DFT results

formula; symmetry; system; functional; remark; result
magnesia; Fm-3m, cubic; H in an interstitial position next to a vacant Mg site (H_i–Va_Mg), charge 0, spin 1/2, about C4v symmetry, nucleus: Mg with 6 O at 2.04 to 2.15 Å, 2.14 Å from the atom with the most spin, mean of 4 alike; r²SCAN on HSE06 geometries; "HSE06, which gave the structure, may spread the hole too far; the isotropic part lacks core polarization"; "A_iso(²⁵Mg) 2.02 MHz; ²⁵Mg axial hyperfine parameter b (A∥ = a + 2b) -0.13 MHz"
Al(CH3CH(CH2)CH3)2Cp adsorbed on the Al/Ir-terminated IrAl(110) surface; -; -; rev-vdW-DF2; this method missed its lab check; "formation energy relative to gas-phase Al(CH3CH(CH2)CH3)2Cp -3.28 eV; formation energy referenced to solid Al and gas-phase CH4 and H2 7.61 eV"
polar orthorhombic (Pca21) ZrO2 with La on 6.25% of the cation sites and Nb on 6.25% of the cation sites; -; (001) thin film under +2% biaxial strain, one quasirandom Zr28La2Nb2O64 supercell; r²SCAN+rVV10; not checked against measurements; "cell length a 5.399 Å; lattice constant b 5.199 Å; lattice parameter c 5.061 Å"
InGaZnO4 (amorphous); -; "12 O atoms (those within 4 Å of the defect) at interstitial H (charge -1; as H on metal; nearest metals Ga at 1.6 Å, Zn at 2.0 Å, Ga at 2.8 Å, In at 3.0 Å and Ga at 3.3 Å)"; DFT-r2SCAN; "not checked against measurements; a learned potential made the glass; usually not the lowest form at this charge; includes a lasting rearrangement of the glass; without the cell's charged background, about 0.2 eV higher per unit of positive charge"; mean O 1s ΔBE (initial state, same atoms, defective minus defect-free) 0.08 eV
amorphous phase of TiO2; -; reaction Ti-O + HF → Ti-F + H-O of one molecule with one Ti-O bond, for one representative 1.92 Å Ti–O bond, attacked Ti coordinated by 6 O, leaving O by 3 Ti, at 97° and 155° to the breaking bond; r²SCAN on r²SCAN+rVV10 geometries; "the same calculation in r2SCAN+rVV10 missed its lab check on reaction energies; a learned potential made the glass; the search is unsure in glasses with a metal; the molecule splits at another bond first; the attacked bond doesn't fully break"; overall reaction energy from the free gas molecule and guest-free glass to the product (negative if downhill) -0.03 eV
monoclinic ZrO2; P21/c; C on O's site next to Si on Zr's site, charge -2, on the O site with 4 Zr at 2.15 to 2.27 Å, atom: Zr with 6 O at 2.13 to 2.27 Å and 1 C at 2.25 Å, 2.3 Å from the defect; PBEsol ΔSCF on r²SCAN geometries; such values missed their lab check, which had only other elements; Zr 3d core-level shift relative to the perfect crystal -1.15 eV
Al substituting for one Ti atom at a depth of 4.7 Å in Si-terminated C54 TiSi2(111); -; lattice constants ordered a < b < c; rev-vdW-DF2; "this method missed its lab check on pure metals; the clean surface is partly reconstructed"; substitutional formation energy E_form (Al supplied by solid aluminum, Ti removed to solid titanium) 2.96 eV
β-Si3N4(0001) surface with 6.0 NH2 groups and 6.0 NH groups per nm²; -; etch step (*N)2(*NH)SiBr + HF(g) + H2O(g) → (*N)2SiBrF···*NH2 + H2O(g) (HF adding across the Si-N back bond (to *NH), with H2O as the proton's relay), A_cell = 1.50 nm²; HSE06-D3(BJ)//r²SCAN+rVV10 with a CCSD(T) cluster correction; not checked against measurements; co-adsorption energy of the two reactant molecules (negative if bound) -1.03 eV
amorphous In-Ga-O with In:Ga = 1:1; -; O atom (bonded to 3 Ga at 1.81 to 2.05 Å), melt-quench model no. 1, without defects; r²SCAN with semicore states; "such values missed their lab check; a learned potential made the glass"; oxygen-17 quadrupolar coupling C_Q 5.01 MHz
LiCu2Si; Fm-3m; r2SCAN structure; DFT-r2SCAN; -; ρλ at constant λ 9.13 ×10⁻¹⁶ Ω m²
CH3CH2C adsorbed on Ru(0001); -; -; rev-vdW-DF2; -; "d(C_ads–Ru_surf), shortest 2.02 Å; d_max(C-C) within the adsorbate 1.53 Å; d(C–H) in the adsorbate 1.10 Å"
platinum; Fm-3m, cubic; freestanding (111) thin film (t = 0.23 nm), 1 monolayer, 300 K, transport along [1-21]; DFT-PBEsol; not checked against measurements; "ballistic-limit G/W (chemical potential shift Δμ = -0.2 eV) 9.89 G₀/nm; ballistic-limit G/W (chemical potential shift Δμ = -0.1 eV) 8.18 G₀/nm; ballistic-limit G/W (chemical potential shift Δμ = +0.1 eV) 6.90 G₀/nm; ballistic-limit G/W (chemical potential shift Δμ = +0.2 eV) 6.31 G₀/nm"